First-principles data

[r2SCAN] Cu2 S2 Si1 Te2 Zn1 (Fmm2, No. 42): high-frequency dielectric constant = 8.79, ε_ionic = 2.98, refractive index n = 2.97, birefringence Δn = 0.158, reflectance in the transparent region below the gap = 0.246, α_e = 30.4 Å³ per formula unit